DFT results

1. ordered Hf$_{0.25}$Ti$_{0.75}$O$_{2}$ (I$\bar{4}$2m, no. 121): PET-OMat-S+D3(BJ) (machine-learned potential) (remark: doubtful: the cell and its end members may not have kept one structure) energy of mixing from HfO2 and TiO2 in the P42/nmc structure -7.181 meV/atom
2. Ni$_{6}$PGa$_{2}$ (P$\bar{6}$2m, no. 189): PET-OMat-S (machine-learned potential) formation energy -0.41 eV per atom
3. alpha-Hg2MoO4 (C2/c), sheet, 2 layers: rev-vdW-DF2 theoretical smallest direct gap 2.118 eV
4. TeSe$_{11}$ (C2, no. 5): r2SCAN+rVV10+SOC hole mass (harmonic mean over directions) 0.408 m_e
5. LaBi$_{3}$Al$_{4}$O$_{12}$ (Im$\bar{3}$m, no. 229): MACE-MPA-0 (machine-learned potential) (remark: doubtful: the cell and its end members may not have kept one structure) energy of mixing from LaAlO3 and BiAlO3 in the Pm-3m structure 0.354 meV/atom
6. CsInSe$_{3}$ (100) surface (P2$_{1}$/c, no. 14), 8.0 Å film: HSE06@PBE theoretical smallest direct gap 2.754 eV
7. ordered WSe$_{1.75}$S$_{0.25}$, sheet: PBEsol (remark: doubtful) electron affinity 3.47 eV
8. MgCdS2, (11-20) film, about 8 Å thick ({110} on the underlying cubic axes), with Se for the outermost S: PBEsol theoretical smallest direct gap 2.050 eV